First-principles data

| crystal | space group | system | method | bulk resistivity × MFP, basal plane [10⁻¹⁶ Ω m²] | product of resistivity and electron mean free path along the c direction [10⁻¹⁶ Ω m²] | average in-plane stress (tensile positive) [GPa] |
|---|---|---|---|---|---|---|
| Na | Im-3m | -0.75% biaxial strain in the (111) plane | r²SCAN+D3(BJ)-ATM | 13.87 | 13.88 | -0.119 |